Calculated properties

* Cl3CrCs2I3In (Fmm2, orthorhombic): HISS calculated band gap 1.61 eV